Computed values

Formula & Space group & System & Theory & Remark & Result \\
\hline
delafossite CuYO$_2$ & R-3m & (11-20) facet, t$_{film}$ = 3.5 Å & PBE+U & doubtful: it includes the strain energy of another functional's geometry & specific surface energy 0.77 J m⁻² \\
vacancy-ordered double perovskite Rb2TiCl6 & Fm-3m & (111) surface, 17.7 Å film & PET-OMAD-S (machine-learned potential) & - & specific surface energy 0.06 J m⁻² \\
BaSrTi$_2$O$_6$ (BST50) & P4mm & neutral missing O atom (site 2 of 4), 30-atom host supercell & DFT-PBE & - & maximum change in position of a host atom 0.263 Å \\
Mg2Zr3O8 & P63mc & neutral Zr-on-Mg antisite (4-fold site), 26-atom cell & DFT-PBE & - & computed width of the largest electronic gap close to E$_F$ 3.636 eV; computed highest occupied to lowest unoccupied eigenvalue gap 0.444 eV \\
Ni$_2$GeSi & Pmn2$_1$ & (100) facet, t$_{film}$ = 6.7 Å & DFT-PBEsol & - & specific surface energy 1.90 J m⁻² \\
Mg$_2$GeO$_4$ (magnesium orthogermanate) & I-42d & - & DFT-r2SCAN & - & E$_{form}$ -2.50 eV atom⁻¹ \\
HgCdTe$_2$ & P-4m2 & neutral interstitial Hg, supercell size: 32 atoms, reference: pure elements & PBE+D3 & doubtful: it includes the strain energy of another functional's geometry & E$_f$ 1.61 eV \\
Ga$_3$In$_3$S$_2$Se$_4$ & Cm & nanosheet, thickness 1 layer & rev-vdW-DF2 & - & ionization potential (IP) 6.12 eV \\
K$_{4}$TiO$_{4}$ & P$\bar{1}$, #2 & - & MACE-MPA-0 (machine-learned potential) & - & cell volume per atom 19.6 Å^3/atom \\
Si$_4$GeSn$_3$ & P2 & Bi dopant on a Si site (site 1 of 3), with 25% bismuth & DFT (LDA) & - & D(E) averaged from about 0.4 eV below to about 0.4 eV above E$_F$ 0.196 states/eV per atom \\
ScLa$_3$Ge$_3$ & P-6m2 & (11-20) facet, t$_{film}$ = 11.7 Å & DFT-PBE & - & specific surface energy 0.91 J m⁻² \\
YCeAg$_2$Se$_4$ & C2/m & neutral missing Ag atom, 32-atom host supercell & DFT-PBEsol & - & avg. 1NN radial relaxation around the defect (+ outward, − inward) 0.029 Å; maximum change in position of a host atom 0.740 Å \\
diamond-cubic germanium & Fd-3m & (111) facet, 19.7 Å film with H-terminated surfaces & WC & doubtful: it includes the strain energy of another functional's geometry & excess energy per unit surface area vs. the bulk and free H$_2$ molecules 0.339 J m⁻² \\
MgZnO2 & P3m1 & (11-20) surface, 9.8 Å film & DFT-PBEsol & - & specific surface energy 1.25 J m⁻² \\
LuYLa$_2$O$_6$ & P3m1 & (11-20) facet, t$_{film}$ = 5.7 Å & WC & - & EA 0.71 eV \\
TiTaGe$_2$Si$_2$ & F222 & - & DFT-PBE & - & D(E) averaged from about 0.4 eV below to about 0.4 eV above E$_F$ 0.296 states/eV per atom \\